Computed values

DFT (LDA) gives Cd2 Cs2 Po2 S1 (space group C2/m, no. 12) (uniaxial strain ∥ [001]: +3%) a σ (uniaxial, tension positive) of 0.485 GPa.

BEEF-vdW predicts that Cu1 La1 N1 (space group P4_2/mmc, no. 131) has an average volume per atom of 17.7 Å3/atom.